Compound, Case, Method, Remark, ETS relative to the gas-phase reactant [eV]
"H abstraction step Rh(N,N′-dimethylacetamidinate)(CO)2* → Rh(CH3NC(CH3)NCH2)(CO)2* + H* on rhodium(111) at an Si precoverage of 10.2 nm⁻²", "1.57 nm² cell, Me-amd: N,N'-dimethylacetamidinate", RPBE//rev-vdW-DF2, -, -0.22
HCOOH* dissociation to CHOH* + O* on (CH3)3CN/Mo(110) with 2.9 (CH3)3CN species/nm², supercell area of 1.75 nm², RPBE//rev-vdW-DF2, any barrier to entering the layer is left out, 0.48
the reaction Ti(C6H6)2* → Ti(C6H6)* + C6H6* on Si-terminated C54-TiSi2(111) precovered with 7.7 CH3 per nm², 1.82 nm² cell, RPBE//rev-vdW-DF2, the surface itself rearranges, 2.51
IrH(CO)4* dissociation to Ir(CO)4* + H* on NH/Ir(111) with 5.8 NH species/nm², supercell area of 1.03 nm², rev-vdW-DF2, "this method missed its lab check on clean surfaces' barriers; the layer rearranges into a higher form than its reference, and a lower one may exist", -2.60